First-principles data

Compound, System, Functional, Remark, Thermodynamic threshold energy at 0 K [eV]
the gas-phase ion-pair formation e⁻ + Mo(EtCp)2H2 → Mo(EtCp)2H⁺ + H⁻ + e⁻, -, ωB97M-V//ωB97X-D3(BJ), not checked against measurements; a ground state's spin is unsure, 7.81
H-loss channel forming SnH(CO)⁻ in DEA to gaseous SnH₂(CO), -, r2SCAN-D4//ωB97X-D3(BJ), not checked against measurements, 1.08
reaction ZrCl(OH)₃(g) + e⁻ → Zr(OH)₃⁺(g) + Cl(g) + 2e⁻, -, r2SCAN-D4//ωB97X-D3(BJ), not checked against measurements, 11.48
the gas-phase dissociative electron attachment e⁻ + MoClBr3 → MoClBr2 + Br⁻, -, B2GP-PLYP-D3(BJ)//ωB97X-D3(BJ), not checked against measurements, -0.20
gas-phase dissociative electron attachment e⁻ + hfac → CF3C(O)CHCO⁻ + CF3, parent molecule: the neutral radical of the hexafluoroacetylacetonato ligand, r2SCAN-D4//ωB97X-D3(BJ), not checked against measurements, -0.50
gas-phase ion-pair process e⁻ + TaO(OH) → TaO⁺ + OH⁻ + e⁻, -, B2GP-PLYP-D3(BJ)//ωB97X-D3(BJ), not checked against measurements, 11.11
H-loss channel forming InBr⁻ in DEA to gaseous InHBr, -, B2GP-PLYP-D3(BJ)//ωB97X-D3(BJ), not checked against measurements, 0.16
the gas-phase dissociative electron attachment e⁻ + SeH(CF3) → Se(CF3) + H⁻, -, CCSD(T)//ωB97X-D3(BJ), not checked against measurements, 2.58
"dissociative electron ionisation of an isolated RhF₂ molecule giving neutral RhF, F⁺ and 2 outgoing electrons", -, ωB97M-V//ωB97X-D3(BJ), not checked against measurements, 21.74
gas-phase dissociative electron attachment e⁻ + SH(OiPr) → S(OiPr) + H⁻, -, B2GP-PLYP-D3(BJ)//ωB97X-D3(BJ), not checked against measurements, 2.59
the gas-phase dissociative electron attachment e⁻ + GaH2(SiMe3) → GaH(SiMe3)⁻ + H, -, CCSD(T)//ωB97X-D3(BJ), not checked against measurements, 2.00
gas-phase dissociative electron attachment e⁻ + NEtMe → NEt⁻ + CH3, parent molecule: ethylmethylaminyl radical, CCSD(T)//ωB97X-D3(BJ), not checked against measurements; spin-contaminated, 2.88
gas-phase dissociative ionization e⁻ + SiF2(OiPr) → SiF2 + OiPr⁺ (rearranged) + 2 e⁻, -, CCSD(T)//ωB97X-D3(BJ), not checked against measurements, 8.63
the gas-phase dissociative ionization e⁻ + MnI(CO)5 → MnI(CO)4 + CO⁺ + 2 e⁻, -, ωB97M-V//ωB97X-D3(BJ), not checked against measurements, 15.43
gas-phase dissociative electron attachment e⁻ + SiH2(NMe3) → SiH(NMe3) + H⁻, -, ωB97M-V//ωB97X-D3(BJ), not checked against measurements, 2.62
gas-phase dissociative electron attachment e⁻ + InMe(OH)2 → In(OH)2⁻ + CH3, -, r2SCAN-D4//ωB97X-D3(BJ), not checked against measurements, 0.07
the gas-phase ion-pair formation e⁻ + Cu(NH2)(acac) → Cu(NH2)⁺ + acac⁻ + e⁻, acac: acetylacetonato, PBE0-D3(BJ)//ωB97X-D3(BJ), not checked against measurements, 8.48
gas-phase negative ion formation via e⁻ + SiHFBr₂ → SiHBr₂ + F⁻, -, r2SCAN-D4//ωB97X-D3(BJ), not checked against measurements, 3.04
cleavage of the SeH–vinyl bond upon electron attachment to the isolated molecule to give the SeH⁻ anion and C₂H₃, -, ωB97M-V//ωB97X-D3(BJ), not checked against measurements, 0.98
gas-phase dissociative electron attachment e⁻ + Ti(tBu)Cl3 → Ti(tBu)Cl2⁻ (rearranged) + Cl, -, r2SCAN-D4//ωB97X-D3(BJ), not checked against measurements, 3.22
gas-phase DEA channel NbF₅(NH₃) + e⁻ → NbF₅⁻ + NH₃, -, PBE0-D3(BJ)//ωB97X-D3(BJ), not checked against measurements, -0.65
the gas-phase dissociative ionization e⁻ + MgI(NH2) → Mg(NH2)⁺ + I + 2 e⁻, -, B2GP-PLYP-D3(BJ)//ωB97X-D3(BJ), not checked against measurements, 10.61
gas-phase electron-impact dissociative ionization e + TiO(OH)₂ → TiO(OH)⁺ + OH + 2e, -, ωB97M-V//ωB97X-D3(BJ), not checked against measurements, 12.38
the gas-phase dissociative electron attachment e⁻ + SiH(OH)3 → SiH(OH)2⁻ + OH, -, PBE0-D3(BJ)//ωB97X-D3(BJ), not checked against measurements, 4.54